Simulation summary

| Formula | Symmetry | Case | expt. | Theory | Result |
|---|---|---|---|---|---|
| Ca3PdO4 | No. 64 | - | - | r2SCAN+rVV10 | mass density 4.63 g/cc; cohesive energy per atom 5.40 eV/atom |
| NiAs-type MgTe | No. 194 | - | MgTe (phase not stated): density = 3.86 g/cm³ | PBEsol | mass density 4.89 g/cc; energy above the convex hull of competing phases -412 meV atom⁻¹ |
| tetrarooseveltite (BiAsO4) | - | - | density = 7.64 g/cm³ (tetrarooseveltite, scheelite type, from X-ray cell) | r2SCAN | mass density 7.60 g/cc; energy above the convex hull of competing phases -136 meV atom⁻¹; cohesive energy per atom 4.18 eV/atom |
| MnCo3 | No. 123 | - | - | r2SCAN | mass density 8.30 g/cc; energy above the convex hull of competing phases 3 meV atom⁻¹; cohesive energy per atom 4.46 eV/atom; density of states at the Fermi energy 0.69 per eV per atom |
| TiF4 | I4/mmm | no spin | TiF4 (Pnma): density = 2.79 g/cm³ | r2SCAN+U+rVV10 | mass density 3.49 g/cc |
| GdCuO2 | No. 194 | - | - | r2SCAN | mass density 6.56 g/cc; energy above the convex hull of competing phases 21 meV atom⁻¹; cohesive energy per atom 5.90 eV/atom |
| Li2BeSi4C8 | No. 44 | - | - | r2SCAN | mass density 1.72 g/cc; energy above the convex hull of competing phases 739 meV atom⁻¹; cohesive energy per atom 5.24 eV/atom |
| B4 MgS | - | - | MgS (Fm-3m): density = 2.68 g/cm³ (pycnometry), cohesive energy = 185 kcal/mol (298 K) | r2SCAN | mass density 2.06 g/cc; energy above the convex hull of competing phases 23 meV atom⁻¹; cohesive energy per atom 3.99 eV/atom |
| Sc2SeS2 | No. 71 | - | - | r2SCAN | mass density 3.39 g/cc; energy above the convex hull of competing phases 13 meV atom⁻¹; cohesive energy per atom 5.41 eV/atom |
| FeCo2B | No. 62 | - | - | r2SCAN | mass density 8.05 g/cc; energy above the convex hull of competing phases 74 meV atom⁻¹; cohesive energy per atom 5.26 eV/atom; density of states at the Fermi energy 0.59 per eV per atom |
| Sr3(AsO4)2 | R-3m | - | - | r2SCAN | mass density 4.96 g/cc; energy above the convex hull of competing phases -162 meV atom⁻¹; cohesive energy per atom 5.12 eV/atom |
| Ti3Se4 | P63/m | - | - | r2SCAN | mass density 5.00 g/cc; energy above the convex hull of competing phases -31 meV atom⁻¹; cohesive energy per atom 4.82 eV/atom; density of states at the Fermi energy 0.38 per eV per atom |